At the level of a mean-field microkinetic model on optB88-vdW//rev-vdW-DF2 (worse than guessing on published processes), thermal ALD of Rh on Rh(100) using Rh(acac)(cod) and O₂ (doses: 10 Pa for 2 s then 100 Pa for 10 s, with 5 s purges, acac: acetylacetonate, cod: 1,5-cyclooctadiene) (remark: this model missed its lab check; the model has no sink for the precursor's carbon, so any that stays limits growth; saturation is unsure, as dense layers rebuild the surface; self-limited growth) shows a net Rh growth per cycle (200 °C) of 1.5 atoms/nm², a net Rh growth per cycle (300 °C) of 1.4 atoms/nm² and a net Rh growth per cycle (400 °C) of 1.2 atoms/nm².